{"compound": "Mg3In2Ga", "space_group": "Cmmm", "system": "(010) face, 13.6-Å-thick slab", "method": "r2SCAN", "E_surf [J/m^2]": 0.7}
{"compound": "InCoTiS3", "space_group": "P2_1/m", "system": "neutral S self-interstitial, supercell of 36 atoms", "method": "PBEsol", "DOS within ~0.4 eV of EF [states/eV per atom]": 0.533, "spin polarization near the Fermi level [%]": -3.44, "total spin moment ms of the cell [Bohr magnetons]": 1.688, "highest spin moment of any atom [Bohr magnetons]": 0.699}
{"compound": "PbO", "space_group": "I4/m", "system": "neutral O vacancy, supercell of 24 atoms", "method": "r2SCAN+rVV10", "mean radial displacement of the defect's first coordination shell (positive outward) [angstrom]": -0.188, "largest displacement magnitude among host-lattice atoms [angstrom]": 0.241}
{"compound": "Au5Ag6Cu", "space_group": "Immm", "system": "(001) face, 12.0-Å-thick slab", "method": "r2SCAN", "⟨dNN⟩ [angstrom]": 2.807, "film thickness measured between the outermost atomic centers [angstrom]": 10.18, "shortest interatomic contact [angstrom]": 2.713}
{"compound": "Co4PdAl5", "space_group": "P4/mmm", "system": "(101) face, 11.0-Å-thick slab", "method": "PBEsol", "remark": "doubtful: the differences between the cells may be largely numerical noise or rounding", "vacuum work function [eV]": 4.1}
{"compound": "SrMo2Si2C", "space_group": "P4/mmm", "system": "neutral Mo self-interstitial, 24-atom host supercell, chemical potentials taken from the elemental phases", "method": "PBEsol", "formation energy E_f [eV]": 4.2}
{"compound": "Y2SnC", "space_group": "P63/mmc", "system": "(10-10) surface, 6.2 Å film", "method": "r2SCAN", "DOS within ~0.2 eV of EF [states/eV per atom]": 0.733}
{"compound": "Li3CuCl4", "space_group": "R3m", "system": "neutral Cu vacancy, 32-atom host supercell, chemical potentials taken from the elemental phases", "method": "AM05", "remark": "doubtful: it includes the strain energy of another functional's geometry", "formation energy E_f [eV]": -0.2}
{"compound": "SrHfIr2Al", "space_group": "I-4m2", "system": "neutral Hf vacancy, 25-atom host supercell, chemical potentials taken from the elemental phases", "method": "HSE06", "remark": "doubtful: it includes the strain energy of another functional's geometry", "formation energy E_f [eV]": 3.4}
{"compound": "L10 VIr", "space_group": "P4/mmm", "system": "Ga substituting for Ir, 6.25% Ga", "method": "BEEF-vdW", "DOS within ~0.4 eV of EF [states/eV per atom]": 0.981}
{"compound": "InAl4AsSb4", "space_group": "R3m", "system": "(11-20) face, 4.3-Å-thick slab", "method": "HISS", "computed minimum direct energy gap [eV]": 2.412}
{"compound": "MoPt4", "space_group": "I4/m", "method": "PET-OMat-S (machine-learned potential)", "mean atomic volume [A^3/atom]": 15}
{"compound": "ZrTi2Al5", "space_group": "C2/m", "system": "neutral Zr vacancy, 32-atom cell, from the pure elements", "method": "r2SCAN+SOC", "remark": "doubtful: it includes the strain energy of another functional's geometry", "formation energy E_f [eV]": 3.0}
{"compound": "RbZnP", "space_group": "P-6m2", "method": "HSE06", "computed largest spacing between adjacent energy levels near the Fermi level [eV]": 1.383, "computed E_LUMO − E_HOMO [eV]": 1.383}
{"compound": "PbCdBr2I2", "space_group": "C2/m", "system": "2D form, 1-layer", "method": "HSE06+D3(BJ)", "valence band maximum below the vacuum level [eV]": 7.0}
{"compound": "CaIrAl4Si2", "space_group": "P4/mmm", "system": "Mg replacing Ca, site fraction 1/4", "method": "PET-MAD-S 1.6 (machine-learned potential)", "substitution energy [eV]": 2.2}
{"compound": "VMoTaO6", "space_group": "P-42_1m", "method": "MACE-MPA-0 (machine-learned potential)", "remark": "doubtful: it relaxed to a cell whose proportions differ from the given one's by over 8%", "isotropic shear modulus μ (Hill approximation) [GPa]": 77.53, "E_Hill [GPa]": 205.1, "elastic constant C11 [GPa]": 245.4, "elastic constant C12 [GPa]": 168.8, "elastic constant C13 [GPa]": 144.4, "elastic constant C33 [GPa]": 334.1}
{"compound": "Ag2Ga2S3O", "space_group": "C2", "method": "r2SCAN", "ΔE_mix vs. I-42d AgGaS2 and I-42d AgGaO2 [meV/atom]": 27.37}
{"compound": "Cd5S2SeTe2", "space_group": "Cm", "system": "neutral S vacancy (site 1 of 2), 30-atom host supercell, chemical potentials taken from the elemental phases", "method": "PBEsol", "formation energy E_f [eV]": 2.7}
{"compound": "GaSe", "space_group": "P-6m2", "method": "r2SCAN+D3(BJ)", "a-axis length [angstrom]": 3.757, "cell parameter along the c axis [angstrom]": 16.06, "lab value": "a = 3.755 Å (ε)"}
{"compound": "SrB2C2", "space_group": "P4/mbm", "method": "PBEsol", "ΔHf [eV/atom]": -0.3}
{"compound": "Mg2Co3CuO8", "space_group": "R3m", "system": "neutral Cu-on-Mg antisite (6-fold site), 28-atom cell", "method": "r2SCAN0", "remark": "doubtful: the run may have ended in a false, metastable or unconverged electronic or spin state", "computed largest spacing between adjacent energy levels near the Fermi level [eV]": 1.402, "computed E_LUMO − E_HOMO [eV]": 0.000, "total spin moment ms of the cell [Bohr magnetons]": 1, "highest spin moment of any atom [Bohr magnetons]": 1.029}
{"compound": "Sr4AuN2I", "space_group": "R-3m", "system": "neutral Sr vacancy (site 2 of 2), supercell of 32 atoms", "method": "r2SCAN", "mean radial displacement of the defect's first coordination shell (positive outward) [angstrom]": 0.208, "largest displacement magnitude among host-lattice atoms [angstrom]": 0.653}
{"compound": "Ni4Au2Si7", "space_group": "C2/m", "system": "(001) face, 14.9-Å-thick slab", "method": "rMS-RPBEl", "remark": "doubtful: it includes the strain energy of another functional's geometry", "E_surf [J/m^2]": 1.8}